Q: What does r2SCAN molecular dynamics give for one impact of a neutral 14.3 eV Xe atom on bare Pt(111) slab (incident at 45° from the normal, on a line that passes 1.34 Å from Pt at the top and 1.03 Å from Pt at the top, slab at 0 K) (remark: one trajectory, not a mean)?
A: The maximum penetration depth of Xe below the topmost surface atom (negative if above it) is -1.51 Å, the distance of closest approach between the projectile and any Pt atom is 2.05 Å and the maximum recoil energy of any Pt target atom is 3.42 eV.